First-principles data

| compound | space group | system | method | remark | result |
|---|---|---|---|---|---|
| tetragonal MnFeAl2 | #119 | substitutional Ge impurity at the Al site (site 2 of 2), 1 in every 18 substituted | r2SCAN meta-GGA | - | density of states within about 0.4 eV of the Fermi level 0.493 states/eV per atom; spin polarisation near the Fermi level -56.09 %; net spin moment of the cell 47.57 μB; largest spin moment on one atom 3.144 μB |
| D019 Ti3In | - | substitutional Si impurity at the In site, 1 in every 6 substituted | DFT-LDA | doubtful: it includes the strain energy of another functional's geometry | substitution energy -1.3 eV |
| trigonal Ba2Sr7 | #164 | neutral Ba self-interstitial, barium-rich, 36 atoms/cell | optPBE-vdW | doubtful: it includes the strain energy of another functional's geometry | defect formation energy 1.2 eV |
| D019 Ti3Al | - | substitutional W impurity at the Al site, 1 in every 6 substituted | rSCAN | - | theoretical gap between filled and empty levels 0.000 eV |
| SrHI | - | substitutional Se impurity at the I site in a sheet, 1 in every 8 substituted | DFT (PBEsol) | doubtful: two programs disagree under PBEsol | largest spin moment on one atom 0.515 μB |
| tetragonal Ru3PtGeSi3 | #99 | (110) face, 8.5 Å slab | HSE06 hybrid DFT | - | theoretical band gap 0.0 eV |
| monoclinic HfNb2MoC4 | #12 | (010) face, 4.7 Å slab | r²SCAN+SOC | - | work function 3.9 eV |
| rhombohedral Mg4Rh2AuCu | #166 | neutral Mg-site vacancy (8-fold site), 32-atom cell, μi = μi(pure element) | r²SCAN+SOC | doubtful: it includes the strain energy of another functional's geometry | defect formation energy 2.3 eV |